r²SCAN run on AuAl2 (Fm-3m), In migration by the vacancy mechanism, on Al's site, paired with a vacancy of Al finished: Q_Bader(In), lowest-energy state = 0.52 e, magnetic moment of In in the lowest-energy state = 0 Bohr magnetons, defect relaxation volume in the ground state = 5.4 Å³, shortest In-Au distance in the lowest-energy state = 2.71 Å, shortest In-Al distance in the lowest-energy state = 3.03 Å
r²SCAN run on titanium disilicide (TiSi2) (No. 63), In_{Si}, the lowest of the inequivalent sites finished: Bader charge on In = -0.05 e, magnetic moment on the In atom = 0 Bohr magnetons, Ω_rel = 10.1 Å³, d_min(In-Si) = 2.61 Å, d_min(In-Ti) = 2.76 Å